Compound & Space group & Case & Functional & Result \\
\hline
Gd$_{5}$Ir$_{2}$ & C2/c, no. 15 & Mössbauer hyperfine parameters of 193Ir & r²SCAN & quadrupole splitting (Ir) 2.93 mm/s; field gradient Vzz (Ir) 17.6 ×10²¹ V/m²; field gradient's asymmetry (Ir) 0.71 \\
Ba8RhPdAu2 & P2/m & 197Au Mössbauer spectrum & r²SCAN & quadrupole splitting (Au) 0.81 mm/s; field gradient Vzz (Au) 7.37 ×10²¹ V/m²; field gradient's asymmetry (Au) 0.44 \\
Sc4Ir2PtZn & R-3m & 193Ir Mössbauer spectrum & r²SCAN & quadrupole splitting (Ir) -0.04 mm/s; field gradient Vzz (Ir) -0.25 ×10²¹ V/m²; field gradient's asymmetry (Ir) 0.00 \\
Ni6RhIr & P-6m2 & 193Ir Mössbauer spectrum & r²SCAN & quadrupole splitting (Ir) 0.19 mm/s; field gradient Vzz (Ir) 1.23 ×10²¹ V/m²; field gradient's asymmetry (Ir) 0.00 \\
Y$_{5}$IrAu$_{4}$ & P4/mmm, no. 123 & Mössbauer hyperfine parameters of 193Ir & r²SCAN & quadrupole splitting (Ir) -0.13 mm/s; field gradient Vzz (Ir) -0.81 ×10²¹ V/m²; field gradient's asymmetry (Ir) 0.00 \\
Ca$_{5}$PdAu$_{2}$ & Pbam, no. 55 & Mössbauer hyperfine parameters of 197Au & r²SCAN & quadrupole splitting (Au) 0.65 mm/s; field gradient Vzz (Au) 6.04 ×10²¹ V/m²; field gradient's asymmetry (Au) 0.32 \\
BaAu$_{2}$GaGe & I-4m2, no. 119 & Mössbauer hyperfine parameters of 197Au & r²SCAN & quadrupole splitting (Au) -0.85 mm/s; field gradient Vzz (Au) -7.70 ×10²¹ V/m²; field gradient's asymmetry (Au) 0.46 \\
VCrIrPt & Pmmm & 193Ir Mössbauer spectrum & r²SCAN & quadrupole splitting (Ir) 1.05 mm/s; field gradient Vzz (Ir) 5.98 ×10²¹ V/m²; field gradient's asymmetry (Ir) 0.95 \\